First-principles data

formula, case, functional, remark, "ΔE_ZPE of the product state, referenced to the separated reactants [eV]"
adsorbate-free Si(001)-(2×1), "reaction Si2H6(g) → Si2H5* + H* (dissociative adsorption) at facing atoms of two dimer rows (bare Si and bare Si), in-plane supercell area 2.36 nm²", r2SCAN+rVV10, "a state with two lone dangling bonds may have a lower, spin-polarized form", 0.03
"H-covered Si(001)-2×1, with one P atom just under the site", "reaction SiH2(g) + H* → SiH3* (insertion in a surface bond) at a surface Si atom, 2.36 nm² cell", r2SCAN+rVV10, a structure isn't fully relaxed, 0.15